DFT results

Q: What does r2SCAN+D3(BJ) give for Hf2Ta2S5Se3 [P3m1] (P = 3 GPa)?
A: The cell parameter a is 3.501 angstrom, the c-axis length is 23.04 angstrom, the ρ is 7.577 g/cc, the average nearest-neighbor distance is 2.516 angstrom, the shortest center-to-vertex distance in the S coordination polyhedron is 2.475 angstrom and the maximum distance from S to its first-shell neighbors is 2.490 angstrom.

Task: estimate the rev-vdW-DF2 result for Ti2Cl3Br3 [Amm2].
Answer: cell parameter a 5.801 angstrom, unit-cell parameter b 11.09 angstrom, c-axis length 6.444 angstrom, ρ 3.538 g/cc and average nearest-neighbor distance 2.462 angstrom

Q: What does GGA-PBEsol give for GdCuGe [P63/mmc]?
A: The cell parameter a is 4.193 angstrom, the c-axis length is 7.457 angstrom, the ρ is 8.581 g/cc and the average nearest-neighbor distance is 2.633 angstrom.

Task: estimate the r²SCAN result for CdSr2RhO5 [Immm].
Answer: cell parameter a 3.711 angstrom, unit-cell parameter b 5.924 angstrom, c-axis length 11.63 angstrom, ρ 6.112 g/cc and average nearest-neighbor distance 2.163 angstrom